{"formula": "Ga5Zn3Sr2", "sg": "P-4m2", "xc": "r²SCAN", "calculated bandgap energy [eV]": 0.0}
{"formula": "Zn3AuSr", "sg": "I4mm", "xc": "r²SCAN", "calculated bandgap energy [eV]": 0.0}
{"formula": "InGa2UBr8", "sg": "P2/m", "xc": "HSE", "calculated bandgap energy [eV]": 1.0}
{"formula": "UCe2Rb2S6", "sg": "C2/m", "xc": "HSE", "calculated bandgap energy [eV]": 2.7}
{"formula": "MnAs2O7", "sg": "P21", "xc": "HSE", "calculated bandgap energy [eV]": 3.2}
{"formula": "LaBi2F11", "sg": "Ibam", "xc": "HSE", "calculated bandgap energy [eV]": 0.0}
{"formula": "CuK3O2", "sg": "P4_12_12", "xc": "HSE", "calculated bandgap energy [eV]": 3.3}
{"formula": "C10H14N8O2", "sg": "P-1", "xc": "HSE", "calculated bandgap energy [eV]": 2.2}
{"formula": "CuCa3", "sg": "Pnma", "xc": "r²SCAN", "calculated bandgap energy [eV]": 0.0}
{"formula": "AgYBaSe3", "sg": "Cmcm", "xc": "GW (G0W0 from r2SCAN)", "calculated bandgap energy [eV]": 2.5}
{"formula": "Na2TlYBr6", "sg": "R3", "xc": "HSE", "calculated bandgap energy [eV]": 4.8}
{"formula": "YEr3Na4Se8", "sg": "R-3m", "xc": "HSE", "remark": "4f levels left out", "calculated bandgap energy [eV]": 2.7}
{"formula": "Mg4RbAsP2", "sg": "P4/mmm", "xc": "HSE", "calculated bandgap energy [eV]": 1.8}
{"formula": "MnNiAs6", "sg": "C2/m", "xc": "HSE", "calculated bandgap energy [eV]": 0.0}
{"formula": "CaAl2Sb2O7", "sg": "R32", "xc": "r²SCAN", "calculated bandgap energy [eV]": 3.7}
{"formula": "Ni2BaN4", "sg": "Cmmm", "xc": "HSE", "calculated bandgap energy [eV]": 0.0}